Calculated properties

- a-SiO2 with a free-OH surface coverage of 1.4 groups/nm², etch step (*O)Si(OH)3 + H2O(g) + H2O(g) → *OH + H2O(g) + Si(OH)4(g) (H2O breaking the last Si-O back bond, with a second H2O as the proton's relay; once the site has reacted with 2 H2O), at the Si that starts bonded to O at 1.62, O at 1.62, O at 1.63 and O at 1.64 Å, whose 1.64 Å bond breaks, 1.45 nm² cell: transition-state theory on HSE06-D3(BJ)//r2SCAN+rVV10 with a CCSD(T) cluster correction (remark: r2SCAN+rVV10 missed its lab check on barriers; a higher saddle may lie on the way; one patch of a glass that a learned potential made; one site of one small amorphous model; the products lie above the transition state; the surface is metastable, as it has a lower form) base-10 logarithm of the first-order rate constant in s⁻¹ for reaction of the adsorbed reactant at 25 °C -8.7, base-10 logarithm of the first-order rate constant in s⁻¹ for reaction of the adsorbed reactant at 250 °C 0.1, base-10 logarithm of the first-order rate constant in s⁻¹ for reaction of the adsorbed reactant at 600 °C 4.7